DFT-r2SCAN run on Y5Al2Sb (I4/mcm, No. 140) finished: highest NQR transition frequency for Sb = 5.62 MHz
r2SCAN+rVV10 run on LiSrScBr6 (P-31c, No. 163) finished: highest NQR transition frequency for Br = 49.7 MHz
DFT-r2SCAN run on Ca4MgB3N6 (Im-3m, No. 229) finished: highest NQR transition frequency for N = 0.197 MHz
r2SCAN+rVV10 run on Cs2NaRhCl6 (Fm-3m, No. 225) finished: highest NQR transition frequency for Cl = 19.4 MHz
r2SCAN+rVV10 run on Fr2NaCmI6 (Fm-3m, No. 225) finished: highest NQR transition frequency for I = 58.5 MHz
DFT-r2SCAN run on Y2Mg2Ru (I4/mmm, No. 139) finished: highest NQR transition frequency for Ru = 18.3 MHz
DFT-r2SCAN run on Ba2GdPaO6 (Fm-3m, No. 225) finished: highest NQR transition frequency for O = 0.539 MHz
r2SCAN+U run on quadruple perovskite TmCu3Mn4O12 (Im-3, No. 204) finished: highest NQR transition frequency for O = 1.30 MHz
DFT-r2SCAN run on Cs2KInH6 (Fm-3m, No. 225) finished: highest NQR transition frequency for H = 0.023 MHz
DFT-r2SCAN run on LaEuCoH6 (F-43m, No. 216) finished: highest NQR transition frequency for H = 0.020 MHz
DFT-r2SCAN run on Pb2MgReO6 (Fm-3m, No. 225) finished: highest NQR transition frequency for O = 0.164 MHz
DFT-r2SCAN run on Rb2BiNpO6 (Fm-3m, No. 225) finished: highest NQR transition frequency for O = 1.17 MHz